polar orthorhombic Hf0.5Zr0.5O2 whose cation sites are 6.25% Y and 6.25% Ga, with 3.12% of the O sites vacant to compensate, stress-free, one quasi-random Hf14Zr14Y2Ga2O62 cell, lowest unconstrained path found for polarization reversal in 32 formula units by r²SCAN+rVV10 → volume per cation site (TS) 34.04 Å3, computed band gap (at the transition state) 4.13 eV
adsorbed CHCHCCHCH on Co/Si-terminated CoSi2(110) by optB88-vdW//rev-vdW-DF2 (remark: the same calculation in rev-vdW-DF2 missed its lab check) → formation energy w.r.t. CH4(g) + H2(g) 4.50 eV
wurtzite Ga0.75Sc0.25N with In on 12.5% of the cation sites, stress-free, one quasi-random Ga30Sc12In6N48 cell by HSE06 (remark: the same calculation in r2SCAN+rVV10 missed its lab check) → εxx^∞ (x ⊥ c) 5.43, optical dielectric constant along the c-axis 5.58
a-InGaZnO4 cooled at a rate of 270 × 10¹² K/s, Zn atom (bonded to 4 O; 3.32 Å from the defect) at interstitial H (charge -1; as a hydroxyl; nearest metals Zn at 2.6 Å, In at 2.7 Å, In at 2.7 Å, In at 2.7 Å and In at 2.9 Å) by r2SCAN (remark: such values missed their lab check; a learned potential made the glass; it may ionize in a larger cell; metals trap two of the electrons, and in HSE06 such forms are almost never as stable as charge +1) → ⁶⁷Zn quadrupolar coupling constant C_Q -22.5 MHz, asymmetry parameter η of the electric field gradient tensor 0.38
OH-terminated amorphous SiO2 (4.1 OH nm⁻²), Ru atom (in a molecule with no bond to the surface; bonded to 10 C) of intact adsorbed (benzene)(1,3-cyclohexadiene)ruthenium, coverage 0.69 per nm² by HSE06 ΔSCF on r²SCAN+rVV10 geometries (remark: its lab check passed, but had no case like this; one small patch, and a learned potential made the glass; the surface is metastable, as it has a lower form; its calibration, in a metal, may not carry over; less sure for a transition metal in a compound) → Ru 3d5/2 binding energy (referenced to the vacuum level of the adsorbate-free surface, calibrated to one measured line) 285.45 eV
Ir(111) with a quarter monolayer of O adsorbed at fcc hollows in a (2×2) pattern, surface Ir atom (bonded to 9 Ir, and to F of the adsorbate; 1.2 Å below the adsorbate-free surface's top heavy atom; one of 3 alike) beside reacted ClF3 (split into Cl (on Ir) and 3 × F (on Ir)), coverage 0.98 per nm² by r²SCAN on r²SCAN+rVV10 geometries (remark: other products may be lower) → Ir Bader charge (ground state) 0.32 e, q_Bader(Ir) with the core hole (hole charge included) 0.13 e
gas-phase reaction Al(CH3CH(CH3)O)(CH3)2 + cyclo[CH2SiH2CH2SiH2] → Al(CH2SiH2CH2SiH2OCH(CH3)2)(CH3)2, second reactant: a molecular model of a carbosilane ring of two Si; surface modeled: a low-k organosilicate by transition-state theory with Eckart tunneling on r²SCAN-D4//ωB97X-D3(BJ) (remark: not checked against measurements; another of the model's groups binds in the highest saddle, which may lie too low; overstated, as the saddle lies below the reactants) → log10 of the high-pressure-limit rate constant (cm³ molecule⁻¹ s⁻¹) at 100 °C -16.0, log10 of the high-pressure-limit rate constant (cm³ molecule⁻¹ s⁻¹) at 200 °C -16.1, log10 of the high-pressure-limit rate constant (cm³ molecule⁻¹ s⁻¹) at 300 °C -16.1, log10 of the high-pressure-limit rate constant (cm³ molecule⁻¹ s⁻¹) at 400 °C -16.1
4H-silicon carbide, B-O pair (B_C–O_i), 4H polytype, charge 0, spin 1/2, on the hexagonal site of C, about Cs symmetry, nucleus: Si with 1 O at 1.85 Å, 3 C at 1.86 to 1.91 Å and 1 B at 2.09 Å, 2.09 Å from the atom with the most spin by PBEsol on HSE06 geometries (remark: this charge is never the stable one; the isotropic part lacks core polarization) → isotropic hyperfine interaction with the ²⁹Si nucleus -57.4 MHz, ²⁹Si anisotropic hyperfine parameter b (with A∥ = a + 2b) -16.1 MHz